DFT results

| formula | space group | method | remark | result |
|---|---|---|---|---|
| Ni7Ag | Fm-3m | EAM (force field) | - | lowest optical phonon at the zone centre (negative if imaginary) 97.02 cm⁻¹ |
| CsRbHgF6 | P3m1 | r²SCAN | without LO-TO splitting | top optical phonon 450 cm⁻¹ |